Calculated properties

compound, symmetry, functional, remark, ΔH_mix relative to HfWN2 (P3) and HfTaN2 (P3) [meV/atom]
Hf3TaW2N6, P-6, r2SCAN, doubtful: it includes the strain energy of another functional's geometry, -17.26